Simulation summary

When LiNb2S4 (P-3m1) is calculated with r2SCAN meta-GGA, the volume is 17.8 Å³/atom.